Calculated properties

| Compound | System | Theory | Remark | Result |
|---|---|---|---|---|
| wurtzite GaN doped with 50% Sc on the cation sites | (0001) monodomain film, in-plane biaxial strain +2%, a single quasi-random Ga₂₄Sc₂₄N₄₈ configuration | GGA-PBEsol | not checked against measurements | piezoelectric tensor component e33 3.85 C/m2; piezoelectric tensor component e31 -0.64 C/m2; piezoelectric tensor component e15 -0.11 C/m2; substrate-clamped piezoelectric coefficient (e31,f) -4.74 C/m2 |
| Hf₀.₅Zr₀.₅O₂ (polar orthorhombic, No. 29) doped with Y and Nb on 12.5% and 12.5% of the cation sites respectively | stress-free, one Hf₁₂Zr₁₂Y₄Nb₄O₆₄ SQS, monodomain, 1 = long axis, 3 = polarization direction with fluorite as the nonpolar reference | HSE06 hybrid DFT | not checked against measurements | piezoelectric tensor component e33 -1.82 C/m2; piezoelectric tensor component e31 -3.02 C/m2; piezoelectric tensor component e32 -2.11 C/m2; piezoelectric tensor component e15 -0.48 C/m2; piezoelectric tensor component e24 0.65 C/m2 |
| Ca,O-codoped wurtzite AlN with 4.17% of the cation sites occupied by Ca and 4.17% of the anion sites by O | single-domain, fully relaxed Al₄₆Ca₂N₄₆O₂ supercell, one special quasi-random structure | HSE06 hybrid DFT | not checked against measurements | piezoelectric tensor component e33 1.62 C/m2; piezoelectric tensor component e31 -0.62 C/m2; piezoelectric tensor component e15 -0.34 C/m2; substrate-clamped piezoelectric coefficient (e31,f) -1.15 C/m2 |
| wurtzite GaN with Zr on 12.5% of the cation sites and compensating vacancies on 4.17% of the cation sites | stress-free, one quasi-random Ga40Zr6N48 cell, single domain | r2SCAN meta-GGA | not checked against measurements | piezoelectric tensor component e33 1.42 C/m2; piezoelectric tensor component e31 -0.36 C/m2; piezoelectric tensor component e15 -0.24 C/m2; substrate-clamped piezoelectric coefficient (e31,f) -0.86 C/m2 |